Within r2SCAN meta-GGA, BaCuGe [P63/mmc] is found to have a density of 5.83 g/cm3, a signed distance to the hull of all other phases (positive above) of 65 meV/atom, a cohesive energy of 3.68 eV per atom and a density of states at the Fermi level of 0.72 per eV per atom.
Within r2SCAN+rVV10, trigonal MgCd(OH)4 [#164] is found to have a density of 3.86 g/cm3, a signed distance to the hull of all other phases (positive above) of 34 meV/atom and a cohesive energy of 3.89 eV per atom.
YGaS2 [R3m] was studied in r2SCAN meta-GGA, where its density equals 3.76 g/cm3, its signed distance to the hull of all other phases (positive above) equals 203 meV/atom and its cohesive energy equals 4.71 eV per atom.
orthorhombic Ti2NbAlB4 [#25] was studied in DFT (PBE), where its density equals 5.07 g/cm3, its signed distance to the hull of all other phases (positive above) equals 98 meV/atom, its cohesive energy equals 6.54 eV per atom and its density of states at the Fermi level equals 0.57 per eV per atom.
Within HSE06 hybrid DFT, monoclinic CuZnGeSi2As5 [#8] is found to have a density of 4.88 g/cm3 and a signed distance to the hull of all other phases (positive above) of 44 meV/atom.
tetragonal potassium diiodoargentate(I) (KAgI2) [#140] was studied in DFT (PBEsol), where its density equals 5.04 g/cm3.
Within r2SCAN meta-GGA, rhombohedral AgAu3Bi2 [#166] is found to have a density of 14.33 g/cm3, a signed distance to the hull of all other phases (positive above) of 59 meV/atom, a cohesive energy of 2.93 eV per atom and a density of states at the Fermi level of 0.23 per eV per atom.
Within r2SCAN meta-GGA, Nb5Bi2 [I4/mmm] is found to have a density of 9.44 g/cm3, a cohesive energy of 5.27 eV per atom and a density of states at the Fermi level of 0.744 per eV per atom.
Within DFT (PBEsol), cubic LiPtAl2 [#225] is found to have a density of 7.73 g/cm3 and a density of states at the Fermi level of 0.24 per eV per atom.
Rb2SiH6 [Fm-3m] was studied in r2SCAN meta-GGA, where its density equals 2.55 g/cm3, its signed distance to the hull of all other phases (positive above) equals -53 meV/atom and its cohesive energy equals 2.50 eV per atom.
Within r2SCAN meta-GGA, rhombohedral NaTlO2 [#166] is found to have a density of 8.02 g/cm3 and a cohesive energy of 3.42 eV per atom.
Within r2SCAN meta-GGA, tetragonal Li2BeSiS4 [#82] is found to have a density of 2.09 g/cm3, a signed distance to the hull of all other phases (positive above) of -12 meV/atom and a cohesive energy of 4.15 eV per atom.
tetragonal RaNbVN4 [#107] was studied in r2SCAN meta-GGA, where its density equals 6.26 g/cm3 and its cohesive energy equals 5.64 eV per atom.
Within r2SCAN meta-GGA, hexagonal SrAu3Hg2 [#191] is found to have a density of 13.01 g/cm3, a signed distance to the hull of all other phases (positive above) of 84 meV/atom and a density of states at the Fermi level of 0.38 per eV per atom.
cubic Li7Hg [#225] was studied in r2SCAN meta-GGA, where its density equals 2.81 g/cm3 and its cohesive energy equals 1.56 eV per atom.
trigonal LiNi4Sn4Ge [#156] was studied in r2SCAN meta-GGA, where its density equals 7.66 g/cm3, its signed distance to the hull of all other phases (positive above) equals 41 meV/atom, its cohesive energy equals 3.91 eV per atom and its density of states at the Fermi level equals 0.37 per eV per atom.
trigonal Cd3Si8C8 [#156] was studied in r2SCAN meta-GGA, where its density equals 4.75 g/cm3, its signed distance to the hull of all other phases (positive above) equals 23 meV/atom, its cohesive energy equals 5.57 eV per atom and its density of states at the Fermi level equals 0.05 per eV per atom.
Within DFT (PBEsol), rhombohedral Na6As [#166] is found to have a density of 1.83 g/cm3 and a density of states at the Fermi level of 0.29 per eV per atom.
orthorhombic NaPb2SbTe4 [#65] was studied in r2SCAN+rVV10, where its density equals 6.73 g/cm3, its signed distance to the hull of all other phases (positive above) equals 13 meV/atom and its cohesive energy equals 3.02 eV per atom.
Within r2SCAN meta-GGA, cubic LiPdGa [#216] is found to have a density of 5.98 g/cm3, a signed distance to the hull of all other phases (positive above) of 240 meV/atom, a cohesive energy of 3.22 eV per atom and a density of states at the Fermi level of 0.37 per eV per atom.
α-TiNI [Pmmn] was studied in r2SCAN meta-GGA, where its density equals 4.82 g/cm3 and its cohesive energy equals 4.93 eV per atom.
Within r2SCAN meta-GGA, monoclinic CsKLa2O4 [#6] is found to have a density of 5.27 g/cm3, a signed distance to the hull of all other phases (positive above) of 49 meV/atom and a cohesive energy of 5.38 eV per atom.
tetragonal Li3B2 [#141] was studied in DFT (PBEsol), where its density equals 1.14 g/cm3 and its density of states at the Fermi level equals 0.37 per eV per atom.
monoclinic calcium niobium oxynitride (CaNbO2N) [#9] was studied in r2SCAN+rVV10, where its density equals 4.72 g/cm3 and its signed distance to the hull of all other phases (positive above) equals 6 meV/atom.
Within r2SCAN meta-GGA, triclinic RbWB3O8 [#1] is found to have a density of 3.64 g/cm3 and a cohesive energy of 6.31 eV per atom.
Within r2SCAN+rVV10, rhombohedral ditin trisulfide (Sn2S3) [#148] is found to have a density of 4.43 g/cm3 and a cohesive energy of 3.65 eV per atom. Experiment gives Sn2S3 (ottemannite, Pnma) a density of 4.806 g/cm³ (calculated from X-ray cell).
tetragonal Ti3Mo2Zn [#123] was studied in r2SCAN meta-GGA, where its density equals 7.05 g/cm3, its cohesive energy equals 4.60 eV per atom and its density of states at the Fermi level equals 1.056 per eV per atom.
RbYZnS3 [Cmcm] was studied in r2SCAN+rVV10, where its density equals 3.69 g/cm3, its signed distance to the hull of all other phases (positive above) equals 8 meV/atom and its cohesive energy equals 4.45 eV per atom.
monoclinic RbNaSiO3 [#4] was studied in r2SCAN meta-GGA, where its density equals 3.50 g/cm3, its signed distance to the hull of all other phases (positive above) equals 17 meV/atom and its cohesive energy equals 5.01 eV per atom.
Within r2SCAN meta-GGA, D022 NbGa3 is found to have a density of 8.00 g/cm3, a signed distance to the hull of all other phases (positive above) of -21 meV/atom, a cohesive energy of 4.08 eV per atom and a density of states at the Fermi level of 0.15 per eV per atom.
Within r2SCAN meta-GGA, orthorhombic Nd2UO6 [#71] is found to have a density of 8.45 g/cm3 and a signed distance to the hull of all other phases (positive above) of -50 meV/atom.
Within r2SCAN+rVV10, monoclinic SrCaIBr3 [#4] is found to have a density of 4.15 g/cm3, a signed distance to the hull of all other phases (positive above) of 31 meV/atom and a cohesive energy of 3.90 eV per atom.